Task: estimate the PBEsol result for the (100) surface of Co2NiAg (space group I4/mmm) (5.4 Å film).
Answer: workfunction 4.74 eV

Task: estimate the r²SCAN result for the (101) surface of HfZr4C4 (space group I4/m) (11.8 Å film).
Answer: D(E) averaged from about 0.2 eV below to about 0.2 eV above E_F 0.378 states/eV per atom

Task: estimate the r2SCAN+D3(BJ) result for a sheet of Na2H6PtO6 (space group P-3) (1 layer).
Answer: calculated minimum direct band gap 3.610 eV

Task: estimate the r²SCAN result for a neutral vacant Hg site (next to 4 S) in Hg3Zn5S4Te4 (space group Pm) (32-atom supercell, elemental reference states) (remark: doubtful).
Answer: defect formation enthalpy ΔH_f 1.80 eV

Q: What does PET-OMat-S+D3(BJ) (machine-learned potential) give for Ba6Au3AsP2 (space group Immm)?
A: The Voigt–Reuss–Hill shear modulus is 21.53 GPa, the VRH Young's modulus is 54.63 GPa, the highest zone-center phonon frequency of the computed cell is 168.9 cm^-1, the E_mix (ref. Ba2AuP and Ba2AuAs, both Fm-3m) is -0.426 meV/atom, the VRH Poisson's ratio is 0.269 and the polycrystalline longitudinal sound velocity is 3.103 km s⁻¹.

Q: What does HSE06 give for Ge6S3SeTe2 (space group P1)?
A: The calculated width of the largest electronic gap close to E_F is 0.413 eV and the calculated energy separation between the highest filled and lowest empty states is 0.413 eV.

Task: estimate the EAM (force field) result for the (11-20) facet of TiPd4Al3 (space group R-3m) (film 8.7 angstroms in thickness).
Answer: γ_surf 1.20 J m⁻²

Task: estimate the rMS-RPBEl result for a neutral Ca-on-Ba antisite in BaSrCa2Pt (space group P4/mmm) (30-atom cell, from the pure elements) (remark: doubtful: it includes the strain energy of another functional's geometry).
Answer: defect formation enthalpy ΔH_f -0.15 eV

Q: What does r²SCAN give for an Al-for-P substitution in CuPN2 (space group I-42d) (1 out of 8)?
A: The lattice parameter a is 4.469 Å, the unit-cell edge length c is 7.804 Å, the average bond length at the dopant site (4 nearest neighbors) is 1.838 Å and the ΔV/V (per-atom volumes) is 1.854 %.

Q: What does PBEsol give for Na substituting for In in Nb3In (space group Pm-3n) (1 in 8)?
A: The energy of substitution is 3.61 eV.

Q: What does PET-OMAD-S (machine-learned potential) give for the (001) facet of Hf2Ta2C3 (space group C2/m) (film 10.6 angstroms in thickness)?
A: The γ_surf is 2.36 J m⁻².

Q: What does HSE06 give for the (100) facet of La5GaSe4 (space group I4/m) (film 9.6 angstroms in thickness)?
A: The calculated E_gap is 0.00 eV.

Task: estimate the MACE-MPA-0 (machine-learned potential) result for Ti3Mo2 (space group R-3m).
Answer: Voigt–Reuss–Hill shear modulus 50.79 GPa, VRH Young's modulus 136.7 GPa, C11 221.4 GPa, C12 112.7 GPa, C13 109.5 GPa and C33 222.4 GPa

Task: estimate the PBEsol+D3(BJ) result for AgBS2 (space group C2/c) (remark: doubtful: it includes the strain energy of another functional's geometry).
Answer: E_form -0.28 eV atom⁻¹

Task: estimate the r²SCAN result for K2MnReF12 (space group R-3m).
Answer: maximum spin magnetic moment on a single atom 2.767 Bohr magnetons

Task: estimate the HSE06 result for the (100) facet of Rb2MnHgCl6 (space group Fm-3m) (film 10.8 angstroms in thickness) (remark: not the ground state).
Answer: CBM depth below vacuum 4.62 eV

Q: What does r²SCAN give for the (100) facet of FePt3 (space group I4/mmm) (film 3.9 angstroms in thickness)?
A: The net spin moment is 1.17 μB per atom.

Q: What does r²SCAN give for a Cu-for-Ru substitution (site 2 of 5) in Ru5Ni3 (space group P3m1) (5% Cu substitution)?
A: The spin polarisation of the electronic states near the Fermi level is -18.21 % and the maximum spin magnetic moment on a single atom is 0.576 Bohr magnetons.

Task: estimate the HISS result for a Ta-for-Rh substitution in L12 NbRh3 (3.7% Ta substitution) (remark: doubtful: the cell isn't fully relaxed).
Answer: D(E) averaged from about 0.4 eV below to about 0.4 eV above E_F 0.386 states/eV per atom

Q: What does MACE-MPA-0+D3(BJ) (machine-learned potential) give for a Ge-for-Ga substitution (site 1 of 3) in In3Ga3P5As (space group Pm) (1 out of 6)?
A: The energy of substitution is 1.20 eV.

Task: estimate the r2SCAN+rVV10 result for Sr3Pd2As3 (space group Cmcm).
Answer: calculated E_gap 0.00 eV

Task: estimate the HSE06 result for a neutral vacant Te site (site 3 of 6) in Cd8SSeTe6 (space group R3m) (periodic cell with 48 atoms).
Answer: calculated width of the largest electronic gap close to E_F 1.155 eV and calculated energy separation between the highest filled and lowest empty states 1.155 eV

Q: What does MACE-MPA-0 (machine-learned potential) give for the (100) facet of HfNiGe2 (space group P4/nmm) (film 5.7 angstroms in thickness)?
A: The γ_surf is 1.64 J m⁻².

Q: What does LDA give for a freestanding sheet of SnPS3 (space group R-3) (layer count 2)?
A: The CBM depth below vacuum is 4.44 eV.